Computed values

BiSc2AsO6 in R3m | MS-B86bl | hole effective mass (harmonic mean over directions): 1.893 mₑ
Pd4Ge in Cmmm | r²SCAN+rVV10 | V/N: 16 A^3/atom
SrGeSe2 in Cm | PBEsol | conduction-band effective mass: 0.65 mₑ
KICl2 in R-3m, using the RbICl2 cell parameters | HSE06 | wavenumber of the lowest-lying optical phonon at the Brillouin zone centre (negative if imaginary): -25.03 cm^-1
Pb4CaSe3S2 in Cm | PET-OMat-S (machine-learned potential) | aggregate shear-wave velocity V_S: 1.940 km/s | Debye temperature (elastic): 211.2 K
NiLaAs in I4_1md | HSE06 | C33: 193.3 GPa | C44: 40.61 GPa | Voigt-Reuss-Hill Poisson ratio ν_VRH: 0.297 | polycrystalline longitudinal sound velocity: 4.775 km/s | aggregate shear-wave velocity V_S: 2.566 km/s | Debye temperature (elastic): 312.2 K
Mg2Si3GeO10 in P-1 | PBEsol | hole effective mass (harmonic mean over directions): 2.946 mₑ | G_VRH: 92.24 GPa | VRH Young's modulus: 233.4 GPa | Voigt-Reuss-Hill Poisson ratio ν_VRH: 0.265 | polycrystalline longitudinal sound velocity: 8.751 km/s
Cu3PtRh2 in Amm2 | optB88-vdW | near-Fermi-level density of states (DOS, window half-width ≈ 0.2 eV): 1.200 states/eV per atom
Al4In3P4As3 in R3m | rev-vdW-DF2 (remark: doubtful: it includes the strain energy of another functional's geometry) | formation energy per atom: -0.4 eV atom⁻¹
Ti4PdPt3Ge4 in P-43m | PET-OMat-S (machine-learned potential) | aggregate shear-wave velocity V_S: 2.475 km/s | Debye temperature (elastic): 316.5 K
antiperovskite InTi3N | PBEsol (remark: without LO-TO splitting) | ω_max(Γ): 602 cm^-1
InSrLa2 in P4/mmm | PBEsol (remark: without LO-TO splitting) | ω_max(Γ): 114 cm^-1
RhIn2 in Fm-3m | r²SCAN | incompressibility: 107 GPa
Si5CGe4 in R3m | r²SCAN | wavenumber of the lowest-lying optical phonon at the Brillouin zone centre (negative if imaginary): 65.99 cm^-1
pyrite-type MgTe2 | SCAN (remark: doubtful: it includes the strain energy of another functional's geometry) | formation energy per atom: -0.7 eV atom⁻¹
WMg2CaO6 in R3 | PBEsol | V/N: 11 A^3/atom